CrO3 [#40], -1.5% [001] uniaxial strain by HSE (remark: doubtful: the step to a band edge, which was taken from another method's bands, may not hold here) => calculated minimum direct band gap 3.323 eV; vs experiment: unstrained CrO3 (Ama2): optical gap = 2.0 eV
K2PO3F [#62], -1.2% [100] uniaxial strain by r²SCAN => calculated minimum direct band gap 5.399 eV
ordered WS0.5Se1.5 [#12], +2% biaxial strain parallel to (100) by GFN1-xTB (tight binding) => calculated minimum direct band gap 1.743 eV
rock-salt RbCl by HSE06@PBE => calculated minimum direct band gap 6.236 eV; vs experiment: band gap = 8.2 eV (rocksalt, 80 K, direct, Γ15(3/2)-Γ1 interband threshold, optical absorption)